compound  space group  method  mean electron effective mass [m_e]
Ba2CaMgZn2Se6  C2/m  LDA  0.38